Simulation summary

## ordered Ba0.25Ca0.75Al2 (P3m1, No. 156), neutral Ca(Al) (site 2 of 4), supercell of 36 atoms
SG4 results
DOS within ~0.4 eV of E_F: 0.512 states/eV per atom